Calculated properties

Calculations on B4P2AsSb (space group Pmm2) with DD-r2SCANH yield a theoretical band gap of 1.33 eV.
With PET-OMat-S (machine-learned potential), we obtain for orthorhombic B₂NP (space group No. 31) (uniaxial strain ε = -1.5% along [010]) a volume of 8.6 Å³ per atom.